First-principles data

According to PBEsol on HSE06 geometries, the O vacancy neighboring N substituting for O in theta-Al₂O₃ [C2/m] (charge 0, spin 1/2, on the O site with 3 Al at a mean 1.83 Å and the O site with 4 Al at a mean 1.93 Å, about Cs symmetry, nucleus: Al with 3 O at 1.75 to 1.78 Å, with the most spin) (remark: this charge is never the stable one) has a quadrupole coupling eQVzz/h of ²⁷Al of 7.46 MHz and a net spin on the atom (in its Voronoi cell) of 0.448 electrons. At the hybrid DFT (HSE06) level, B on Al's site next to interstitial N in wurtzite AlN [P63mc] (charge +1, spin 1, about Cs symmetry, nucleus: Al with 4 N at 1.87 to 1.90 Å, 4.2 Å from the atom with the most spin, mean of 2 alike) (remark: the ground state is unsure) shows a quadrupole coupling eQVzz/h of ²⁷Al of 2.21 MHz, a field-gradient asymmetry η of 0.68, a net spin on the atom (in its Voronoi cell) of 0.007 electrons, a net s spin on the atom (in its PAW sphere) of 0.002 electrons, a net p spin on the atom (in its PAW sphere) of 0.003 electrons and a net d spin on the atom (in its PAW sphere) of 0.001 electrons.